First-principles data

Crystal; Symmetry; Case; Method; Remark; Result
Si(100)-(2×1), with one F on each dimer atom; -; "etch step (*Si)2(*SiF)SiF + HF(g) → (*Si)(*SiF)SiF2 + *SiH (HF breaking the Si-Si back bond; doped with P; P in place of a subsurface Si, two bonds from the site), 1.18 nm² cell"; r²SCAN+rVV10; "a state is metallic, and so sensitive to the k-mesh; for very heavy doping, and the dopant's effect is uncertain by about 0.1 eV"; "new Si-F bond length in the product 1.59 Å; new Si-H bond length in the product 1.49 Å"
initially bare W(110), after adsorbing 7.1 Cl per nm²; -; removal of one surface atom as WCl4(g), 0.85 nm² cell; r²SCAN+rVV10; "not checked against measurements; an upper bound"; energy of removal at the most favourable site found, using surface ligands where any are needed 9.55 eV
bare α-Al2O3(0001); -; "surface Al atom (bonded to 3 O, and to Cl of the adsorbate; 0.5 Å above the adsorbate-free surface's top heavy atom) beside reacted SiCl4 (split into Cl3Si (on Al and O) and Cl (on Al)), coverage 0.73 per nm²"; PBEsol ΔSCF on r²SCAN+rVV10 geometries; "its lab check passed, but had no case like this; other products may be lower"; XPS chemical shift of Al 2p3/2 from the substrate component -0.72 eV
5-layer stack of MoS2 in AbA CaC BcB CaC AcA stacking; -; site order: bottom to top, uppercase = anion; HSE06 on r²SCAN+rVV10 geometries; not checked against measurements; "mean on-site electrostatic potential of layer 2 with respect to that of layer 1 (layers labeled from the bottom) 57.1 mV; mean on-site electrostatic potential of layer 3 with respect to that of layer 2 (layers labeled from the bottom) 51.2 mV; mean on-site electrostatic potential of layer 4 with respect to that of layer 3 (layers labeled from the bottom) -51.4 mV; mean on-site electrostatic potential of layer 5 with respect to that of layer 4 (layers labeled from the bottom) -7.5 mV"
otherwise bare Ge(001)-2×1 with one P atom paired with the first atom in its dimer; -; reaction H* + H* → H2(g) (recombinative desorption) at neighbouring atoms of two dimers in one row (Ge-H and Ge-H), periodic surface cell, 2.56 nm²; rev-vdW-DF2//r²SCAN+rVV10; not checked against measurements; "net reaction energy to the desorbed, separated products 0.94 eV; reaction energy ΔE before by-product desorption, products adsorbed 0.90 eV; desorption energy of the gaseous product 0.04 eV"
gas-phase dissociative electron attachment e⁻ + B(SiMe3)Cl2 → B(SiMe3)Cl + Cl⁻; -; -; B2GP-PLYP-D3(BJ)//ωB97X-D3(BJ); not checked against measurements; thermodynamic threshold (T = 0 K) 1.54 eV
C2H4(ads) → CH2CH(ads) + H(ads) on the Mo(111) surface; -; -; rev-vdW-DF2; -; "TS C···H distance (bond cleavage) 1.54 Å; ν‡ (magnitude of the imaginary frequency, fixed slab) 725 cm⁻¹; q_Bader(ads) at the TS -0.99 e; ZPE correction to E_a,fwd -0.14 eV"
aqueous-phase Si–N bond breaking by HF in silicon nitride modeled by the SiF3-NHSiH3 cluster; -; extra explicit waters: 3, etchant: 1 M, mechanism: associative; ωB97M-V/C-PCM//B3LYP-D4; this method missed its lab check; "Gibbs free energy change for forming the third intermediate (adduct) from the isolated reactants at 25 °C -43.5 kJ/mol; free energy of the fourth transition state (Si–N bond breaking with hydrogen transfer) with respect to the isolated reactants at 25 °C 11.2 kJ/mol; ΔG_PC relative to isolated reactants (T = 25 °C) -62.0 kJ/mol"
the gas-phase reaction Zn(OiPr)2 → Zn(OH)(OiPr) + propene; -; -; CCSD(T)//PBE0-D3(BJ); not checked against measurements; heat of reaction at 298 K (ΔH, negative if exothermic) 59.0 kJ/mol
Al/Ni-terminated NiAl(110) with adsorbed cyclo-CH2CH2CH2CH2CH2; -; -; r²SCAN+rVV10//rev-vdW-DF2; the same calculation in rev-vdW-DF2 missed its lab check on binding energies; "harmonic ΔG_ads at 200 °C, 10 Pa 0.71 eV; harmonic ΔG_ads at 300 °C, 10 Pa 0.93 eV; harmonic ΔG_ads at 400 °C, 10 Pa 1.15 eV"
gas-phase dissociative ionization e⁻ + nHexNH2 → CH3CH2CH2CH2CH2CH2NH + H⁺ + 2 e⁻; -; parent molecule: hexylamine; B2GP-PLYP-D3(BJ)//ωB97X-D3(BJ); this method's mean absolute error is over its lab check's limit; thermodynamic threshold (T = 0 K) 17.72 eV
PdAl2; Fm-3m; -; r2SCAN; not checked against measurements; "Pd s-orbital share of the PDOS at E_F 2 %; percentage Pd p character of the projected density of states at the Fermi level 4 %; PDOS_Pd-d(E_F)/ΣPDOS(E_F) 15 %; Al s-orbital share of the PDOS at E_F 9 %; percentage Al p character of the projected density of states at the Fermi level 69 %; PDOS_Al-d(E_F)/ΣPDOS(E_F) 1 %"
bare Ru(0001) surface; -; "reaction RuCp2 → C10H9Ru* + H* (by C-H scission; RuCp2 = bis(cyclopentadienyl)ruthenium) at a full inhibitor layer of (dimethylamino)trimethylsilane (bound by SiMe3(NMe2) → SiC5H14N* + ½ H2; 1.9 per nm²), simulation cell cross-section 1.57 nm²"; r²SCAN+rVV10; "not checked against measurements; the inhibitors move aside, over an unknown barrier"; reaction energy to the adsorbed products, relative to the separated reactants -1.34 eV
ZrO2(001) (monoclinic, hydroxylated, bridging OH at 7.5 nm⁻²); -; "Mo atom (in ClMoO2; bonded to 2 O and Cl, and to 3 O of the surface) of the adsorbed product of the step O-H* + MoO2Cl2 → O-MoO2Cl* + HCl, surface coverage 0.93 nm⁻²"; r²SCAN ΔSCF on r²SCAN+rVV10 geometries; "its lab check passed, but had no case like this; its calibration, in a metal, may not carry over; the product may have lower forms; less sure, as electrons probably drifted into a level that the hole pulls down; functionals disagree widely; less sure for a transition metal in a compound"; BE(Mo 3d5/2) relative to E_vac of the surface prior to adsorption (single-line experimental calibration) 237.45 eV
single Ru adatom at a close-packed step of fcc Co(100); -; -; transition-state theory on r²SCAN+rVV10 with RPBE's prefactor; "this method missed its lab check on barriers; the adatom is metastable, as it's lower once it enters or rearranges the surface; the prefactor is assumed, and may be tenfold off"; "frequency per pathway of exchange descent at the step edge at 25 °C 18 s⁻¹; frequency per pathway of exchange descent at the step edge at 100 °C 3100 s⁻¹; frequency per pathway of exchange descent at the step edge at 250 °C 1.1e+06 s⁻¹; frequency per pathway of exchange descent at the step edge at 400 °C 2.9e+07 s⁻¹"
amorphous InGaZnO4 of low density (5.53 g/cm³); -; "O atom (bonded to 3 In; 2.90 Å from the defect) at interstitial H (charge -1; as H on metal; nearest metals In at 1.9 Å, In at 2.3 Å, Ga at 3.2 Å, In at 3.2 Å and In at 3.3 Å)"; r2SCAN; "such values missed their lab check; a learned potential made the glass; usually not the lowest form at this charge"; "oxygen-17 quadrupolar coupling C_Q 5.33 MHz; EFG tensor asymmetry 0.51"
B2 ScRu; -; -; PBEsol; not checked against measurements; (ħω_p)² 57.2 eV²
zincblende GaAs; F-43m, cubic; C interstitial defect, charge 0, spin 1, about Cs symmetry, nucleus: As with 4 Ga at 2.43 to 2.45 Å, 3.48 Å from the atom with the most spin, mean of 4 alike; PBEsol on HSE06 geometries; "the isotropic part lacks core polarization; in a test radical the isotropic part was over 25% off the all-electron value"; "⁷⁵As isotropic hyperfine coupling constant a_iso 34.7 MHz; b(⁷⁵As) (anisotropic hf term, A∥ = a + 2b) 5.51 MHz"
TiO2 (rutile); -; (101) film coherently strained to IrO2, space group P21/c, ideal rutile axes, single domain, T = 0 K, constant strain; PBEsol; "the same calculation in r2SCAN+rVV10 missed its lab check; functionals disagree over twofold along one direction; undoped rutile TiO2 comes out much too soft"; "static relative permittivity ε_r (lowest principal value) 207; second-largest eigenvalue of the total (electronic + ionic) dielectric tensor 366; static dielectric constant ε_s (largest principal component) 690"
isolated system of two neutral neon atoms; -; lowest-energy electronic solution found, vs. two non-interacting atoms; scalar-relativistic ωB97M-V; the same calculation in r2SCAN missed its lab check on noble gases' repulsion below 80 eV; "interaction potential at an internuclear distance of 2.4 Å 0.042 eV; interaction potential at an internuclear distance of 2.6 Å 0.010 eV"
Si–Si bond cleavage in the silicon cluster model SiH3-SiH3 by OH⁻ in aqueous solution; -; extra explicit waters: 3, etchant: 1 M, mechanism: associative; B3LYP-D4/C-PCM; this method missed its lab check; free energy difference at 25 °C between the two points that fix the ωB97M-V barrier (upper minus lower) 60.1 kJ/mol
Si-C cleavage by HF(aq) in Si(OH)3-CH(SiH3)2 (cluster model for SiC or SiCO); -; extra explicit waters: 3, etchant: 1 M, mechanism: associative; ωB97M-V/SMD//B3LYP-D4; this method missed its lab check; "relative Gibbs energy of the pre-reactive complex (25 °C, separated reactants as zero) 18.4 kJ/mol; Gibbs energy of activation Δ‡G for TS1 measured from the isolated reactants (formation of the Si-F bond, 25 °C) 57.5 kJ/mol; Gibbs free energy of the intermediate (adduct) relative to the separated reactants at 25 °C 53.4 kJ/mol; free energy of the second transition state (Si–C bond breaking, 2 hydrogen transfers) with respect to the isolated reactants at 25 °C 134.8 kJ/mol; ΔG_PC relative to isolated reactants (T = 25 °C) -78.7 kJ/mol"
monoclinic HfO2; P2_1/c, monoclinic; Ru on the Hf site, charge +1, spin 3/2, about C1 symmetry, nucleus: O with 1 Ru at 1.93 Å and 2 Hf at 2.11 Å, 1.93 Å from the atom with the most spin; DD-PBE0 on HSE06 geometries; -; "¹⁷O A_iso -3.49 MHz; axial component of the ¹⁷O hyperfine tensor, (A∥ − A_iso)/2 -4.79 MHz; eQV_zz/h at the ¹⁷O nucleus -4.94 MHz; atomic spin population (Voronoi partitioning) 0.096 electrons"
pair of neutral O and Mg atoms in vacuum; -; lowest-energy state found, separate α and β spatial orbitals; scalar-relativistic r²SCAN; -; "net number of unpaired electrons at 0.8 Å 0.00; net number of unpaired electrons at 0.9 Å 0.00"
amorphous In-Ga-Zn oxide (In:Ga:Zn = 1:1:2); -; "Zn atom (bonded to 4 O; 3.81 Å from the defect) at an O vacancy holding two H (charge +2; as one H on metal and a hydroxyl; the missing O was bonded to 3 In and 1 Zn; nearest metals Zn at 1.9 Å, In at 2.0 Å, In at 2.3 Å, In at 2.9 Å and Zn at 3.7 Å)"; LAK on r²SCAN geometries; "such values missed their lab check; a learned potential made the glass"; QCC C_Q for Zn-67 -29.6 MHz
bare Cu(111); -; "reaction Ru(EtCp)2 → Ru(EtCp)* + EtCp* (Ru(EtCp)2 = bis(ethylcyclopentadienyl)ruthenium) at a full inhibitor layer of iodoethane (bound by EtI → C2H5* + I*; 2.7 per nm²), less one molecule per cell,, 1.48 nm² cell"; r²SCAN+rVV10; "an unconfirmed saddle; the inhibitors move aside, over an unknown barrier"; Bader charge on the reacting Ru atom in the transition state 0.39 e
diamond-cubic Ge; Fd-3m; Na migration by the interstitial mechanism, path: the lowest for long-range travel, charge +1; PBEsol; the same calculation in r2SCAN missed its lab check; "lowest principal value of the migration dipole tensor, P_saddle − ⟨P_ground⟩ with the ground state averaged over its orientations (positive when it dilates the lattice) -3.5 eV; second-largest eigenvalue of the migration dipole tensor P_sad − ⟨P_gs⟩, ground state averaged over its orientations, positive sign for dilation 4.6 eV; max. principal value of the migration dipole tensor, transition state minus orientational average of the ground state (> 0 for expansion) 4.6 eV"
amorphous InGaO_x (In/Ga = 1/1); -; O atom (bonded to 1 In and 2 Ga at 1.86 to 2.15 Å), quenched sample no. 4, free of defects; r2SCAN; "such values missed their lab check; a learned potential made the glass"; "oxygen-17 quadrupolar coupling C_Q 4.19 MHz; EFG tensor asymmetry 0.51"
reaction Rh(EtCp)* + O* → Rh(cyclo[C(CHCH3)CHCHCHCH])* + OH* on Rh(111); -; -; RPBE//rev-vdW-DF2; this method puts whole depositions too far uphill; energy change of the surface reaction, each species adsorbed on its own 0.88 eV
4H-SiC; -; Ir interstitial defect, energetically preferred configuration in each charge state; HSE06; not checked against measurements; "lowest principal elastic dipole moment at charge 0 (positive sign: defect expands the lattice) 25.1 eV; intermediate eigenvalue of the elastic dipole tensor in charge state 0 (positive for lattice expansion) 28.5 eV; P_1 in the 0 charge state (elastic dipole principal values ordered P_1 ≥ P_2 ≥ P_3, positive for dilatation of the crystal) 37.5 eV"
hydrogen-occupied oxygen vacancy (one H) in a-In-Ga-Zn-O, metal atomic ratio In:Ga:Zn = 1:3:6; -; defect charge state 0, H forming bonds of 1.58 Å with Ga and of 2.01 and 2.13 Å with Zn, minimum H–O separation 2.38 Å; r2SCAN; a learned potential made the glass; Bader charge of H -0.46 e
Al(N(CH3)2)(acac) adsorbed on Al-terminated RuAl(100); -; acac: acetylacetonate; rev-vdW-DF2; -; "q_Bader(ads) -1.23 e; work function change upon adsorption at one adsorbate per 1.61 nm² -0.33 eV; ω_max of the adsorbate (harmonic) 3048 cm⁻¹"